| Formula | Case | Method | Remark | Result |
|---|---|---|---|---|
| W(110) (clean surface) | ordered monolayer of the phosphonic acid C7H9O3P (R-PO(OH)2 → RPO3H* + ½ H2, R = benzyl), 3.54 molecules per square nanometre, with 1 in the computational cell | r²SCAN+rVV10 on rev-vdW-DF2 geometries | this kind of calculation missed its lab check; such changes were mostly too negative | coating-induced work function change -2.70 eV |
| CH3OH on Ru(0001) + 3.1 Me-amd/nm² precoverage | 1.59 nm² cell, Me-amd: N,N'-dimethylacetamidinate | optB88-vdW//rev-vdW-DF2 | the same calculation in rev-vdW-DF2 missed its lab check on clean surfaces | adsorption energy E_ads (negative = bound) -0.38 eV |
| H2O2/HF(aq) oxidation of the Si-H bond of Si(OH)-H at the edge of an H-passivated 10-Si-atom cage cut from bulk silicon, mimicking (100) silicon | 3 extra waters included explicitly, relative to the preassociated etchant at 1 M, multistep oxidation path | r²SCAN-D4/SMD//B3LYP-D4 | this method missed its lab check | relative Gibbs energy of the pre-reactive complex (25 °C, separated reactants as zero) 19.6 kJ mol⁻¹; G_rel of the 1st TS (Si–O formation with 2-fold H transfer, 25 °C, separated reactants as reference) 63.7 kJ mol⁻¹; free energy ΔG of the reaction intermediate referenced to infinitely separated reactants (adduct, 25 °C) 58.8 kJ mol⁻¹; relative free energy of the second TS (reference: separated reactants), H–O bond forming as the Si–H and O–O bonds break, with 2 H transfers, 25 °C 61.8 kJ mol⁻¹; G_rel of the product complex (25 °C, reference: infinitely separated reactants) -425.0 kJ mol⁻¹ |
| a-InGaZnO (In:Ga:Zn = 2:2:1) | hydroxyl's O at interstitial H (charge +1) | r²SCAN with a full core hole | such values missed their lab check; a learned potential made the glass; some sites include a lasting rearrangement of the glass | site-averaged O K-edge XANES onset energy (33 sites, 0.25 Mb cross-section criterion, 1 eV broadening, energy scale aligned with the measured ZnO peak) 533.54 eV; 33-site minimum of the O K-shell photoabsorption threshold E_th (0.25 Mb crossing, 1 eV smearing, calibrated to the experimental ZnO peak position) 532.53 eV; maximum O K-edge absorption onset over 33 sites (cross-section threshold 0.25 Mb, 1 eV broadening, calibrated to the measured ZnO peak) 534.47 eV; 1σ spread in the O K-edge onset energy across 33 sites 0.47 eV; site-averaged O K-edge XANES onset energy (3 sites with 2 Ga nearest neighbors, 0.25 Mb cross-section criterion, 1 eV broadening, energy scale aligned with the measured ZnO peak) 534.09 eV |